Computed values

Rh (Fm-3m), cleavage through a sheet of interstitial F in the (111) plane, 4.0 F per nm² or 1 per 4 primitive cells of the plane, neutral cell, cut between atomic planes 2.19 Å apart / RPBE on rescaled r2SCAN geometries (remark: not checked against measurements; may be of another magnetic state) / relaxed ΔW_sep per F atom (bulk-to-surface E_seg, negative if embrittling): -5.18 eV / relative change in relaxed work of separation with respect to the pure crystal: -88.2 % / relaxed work of separation W_sep (both surfaces combined): 0.430 J/m²
cubic titanium(III) nitride (TiN) (Fm3̄m), brittle cleavage along a (100) sheet of F solutes occupying N lattice sites, 2.79 F/nm² (1 per 4 in-plane primitive cells), charge-neutral cell, cleaved between planes 2.12 Å apart, Ti and N in the outermost layer of both faces / r²SCAN (remark: not checked against measurements) / relaxed ΔW_sep per F atom (bulk-to-surface E_seg, negative if embrittling): -0.81 eV / relative change in relaxed work of separation with respect to the pure crystal: -12.2 % / relaxed work of separation W_sep (both surfaces combined): 2.60 J/m²